Computed values

According to r2SCAN, the (011̄1) surface plane of Ti₈CaNa₇Te₁₆ (P3̄m1, #164) has an E_surf of 0.38 J/m².

At the r2SCAN+rVV10 level, the (0001) surface plane of Al₂MgSe₄ (P3̄m1, #164) shows an E_surf of 0.12 J/m².

According to r2SCAN, the (010) surface plane of ordered Cs₀.₂₅K₀.₅Li₀.₂₅Ge (Pnma, #62) (remark: perhaps lowered by a distortion) has an E_surf of 0.32 J/m².

According to r2SCAN, the (211) surface of LiNbRu2 (Fm-3m) has an E_surf of 2.34 J/m².

According to PBEsol, the (0001) surface plane of Ni₁₇Fe₁₅ (R3̄m, #166) has an E_surf of 2.30 J/m².

According to r2SCAN, the (20-21) surface of Nb6Mn6Zn2GeSi3 (P-6) has an E_surf of 2.25 J/m².

At the r2SCAN level, the (0001) surface of LiLa3HfTiO9 (P3c1) shows an E_surf of 0.77 J/m².

At the r2SCAN level, the (010) surface of ScNi2Pd4 (Cmmm) shows an E_surf of 1.86 J/m².

According to r2SCAN, the (101) surface of BePdW2O8 (P42/m) has an E_surf of 0.50 J/m².

According to r2SCAN, the (311) surface plane of Ni₄ScP₂ (P4₂/mnm, #136) (treated as non-magnetic) has an E_surf of 1.92 J/m².

At the r2SCAN level, the (111) surface plane of Bi₂TeO₆ (Cmce, #64) shows an E_surf of 0.94 J/m².

According to r2SCAN, the (151) surface of CsAgI2 (Cmcm) has an E_surf of 0.12 J/m².

According to r2SCAN+U, the (100) surface plane of Ni₂Cu₂SrF₁₂ (Pn3̄, #201) has an E_surf of 0.63 J/m².

According to r2SCAN, the (331) surface plane of Ir₂Bi₂O₇ pyrochlore has an E_surf of 1.17 J/m².

At the r2SCAN level, the (011) surface of NiRuCuZn3 (Amm2) (no spin) shows an E_surf of 1.87 J/m².

According to r2SCAN, the (001) surface of AlPO4 (P42/m) (remark: perhaps lowered by a distortion) has an E_surf of 0.78 J/m².